Al on Ga's site next to Be on Ga's site in β-Ga2O3 (C2/m) (charge 0, spin 1/2, on the Ga site with 4 O at a mean 1.84 Å and the Ga site with 6 O at a mean 2.00 Å, about C1 symmetry, nucleus: Ga with 6 O at 1.94 to 2.09 Å, 4.2 Å from the atom with the most spin) was studied in HSE06, where its nuclear quadrupole coupling constant (NQCC) of gallium-69 equals 9.56 MHz, its quadrupolar asymmetry parameter η$_Q$ equals 0.35 and its spin density integrated over the atom's Voronoi cell equals 0.000 electrons. Within DD-PBE0 on HSE06 geometries, Rh on Ga's site in wurtzite GaN (P63mc) (charge 0, spin 1, about C3v symmetry, nucleus: Ga with 4 N at 1.92 to 1.95 Å, 3.22 Å from the atom with the most spin, mean of 6 alike) is found to have a nuclear quadrupole coupling constant (NQCC) of gallium-69 of -5.70 MHz and a spin density integrated over the atom's Voronoi cell of 0.011 electrons. N on O's site next to N on O's site in InGaZnO4 (P2/m) (Ga and Zn ordered in rows, charge +1, spin 1/2, on the O site with 2 Ga and 2 Zn at a mean 1.99 Å and the O site with 2 Ga and 2 Zn at a mean 1.99 Å, about C2h symmetry, nucleus: Ga with 3 O at 1.80 to 1.87 Å and 1 N at 1.85 Å, 1.85 Å from the atom with the most spin, mean of 2 alike) was studied in PBEsol on HSE06 geometries, where its nuclear quadrupole coupling constant (NQCC) of gallium-69 equals -22.2 MHz and its spin density integrated over the atom's Voronoi cell equals 0.005 electrons.